Calculated properties

r²SCAN+rVV10 run on Cs₆Br₅Cl in C2/m, monoclinic finished: hole mass (along [10−1]) = 2.4 m_e, hole mass (along [101]) = 9.2 m_e, hole mass (along b) = 9.4 m_e
r²SCAN+rVV10 run on CsTlTiCl₆ in P312, trigonal finished: hole mass (in the ab plane) = 4.6 m_e, hole mass (along c) = 18 m_e
DFT (r2SCAN) run on K3Ba2NpO6 in C2/m finished: hole mass (at 2° from [10−1]) = 14 m_e, hole mass (at 2° from [101]) = 28 m_e
DFT (r2SCAN) run on Ba₂CuZn₂P₃ in P6₃/mmc, hexagonal finished: hole mass (in the ab plane) = 0.30 m_e, hole mass (along c) = 4.8 m_e
r²SCAN+rVV10 run on C10H10O5Pb in P-1 finished: hole mass (at 17° from [01−1]) = 1.1 m_e, hole mass (at 8° from the normal to the bc plane) = 2.7 m_e, hole mass (at 6° from [011]) = 5.5 m_e
r²SCAN+rVV10 run on EuSnI4 in P2/m finished: hole mass (along b) = 9.3 m_e
r²SCAN+U+rVV10 run on V₂O₃(OH)₂ in C2/m, monoclinic finished: hole mass (along b) = 1.6 m_e, hole mass (along c) = 4.9 m_e
DFT (r2SCAN) run on RbBa₂SbO₅ in Immm, orthorhombic finished: hole mass (along a) = 2.3 m_e, hole mass (along b) = 3.9 m_e, hole mass (along c) = 4.9 m_e
r²SCAN+rVV10 run on C₂H₁₂BI₃N₂ in P2₁/m, monoclinic finished: hole mass (along c) = 0.10 m_e, hole mass (along b) = 19 m_e
r²SCAN+rVV10 run on CsRb₂AlBi₂ in Ibam, orthorhombic finished: hole mass (along a) = 0.53 m_e, hole mass (along c) = 0.62 m_e, hole mass (along b) = 9.6 m_e
DFT (r2SCAN) run on Cs3Ta(O2)4 in I-42m finished: hole mass (in the ab plane) = 6.4 m_e
r²SCAN+rVV10 run on C₈H₁₂O₂ in P2₁/c, monoclinic finished: hole mass (at 17° from a) = 2.2 m_e, hole mass (at 17° from the normal to the ab plane) = 9.3 m_e, hole mass (along b) = 10 m_e